- SiC (P63mc), interstitial O at the C core of the basal 90° Shockley partial, 4H polytype, Burgers vector 1/3⟨1-100⟩, line along ⟨11-20⟩, glide plane (0001), core structure: glide set, with the double-period reconstruction, one defect per 12.3 Å of line: DFT-r2SCAN (remark: this method missed its lab check in Si; the core shifts or is rebuilt, so it depends on the defects' spacing) binding energy to the dislocation (positive if they attract, Fermi level 0.48 eV above the valence band) 5.33 eV, binding energy to the dislocation (positive if they attract, Fermi level 2.4 eV above the valence band) 3.08 eV